{"compound": "Sc2In2S", "space_group": "R-3m", "system": "(11-20) surface, 8.7 Å film", "method": "r²SCAN+SOC", "surface formation energy [J m-2]": 0.9}